First-principles data

ScPd7Si2 (I4/mmm), (114) facet by r2SCAN → γ_surf 1.64 J/m2
Ga3O3(AsO4) (R3m) by r2SCANh → net spin moment 0.00 μ_B/atom
Cu3Au-type PdCu3 by r2SCAN → enthalpy of formation -0.10 eV atom⁻¹
In3SbS2 (Cc) by r2SCAN+rVV10 → enthalpy of formation -0.39 eV atom⁻¹